Computed values

formula & space group & system & functional & result \\
\hline
Nb$_{2}$Ta$_{2}$TiHfC$_{6}$ & P3m1, #156 & -1.2% uniaxial strain along [0001] & PBEsol & lattice parameter a 3.157 Å; unit-cell parameter c 15.21 Å; crystallographic density D$_{x}$ 10.71 g cm⁻³; nearest-neighbor distance averaged over all atoms 2.210 Å; shortest center-to-vertex distance in the Nb coordination polyhedron 2.221 Å; longest Nb bond length in the first coordination shell 2.226 Å \\
Ga4AlIn3As8 & R3m & - & LDA & cell volume per atom 24 Å^3/atom \\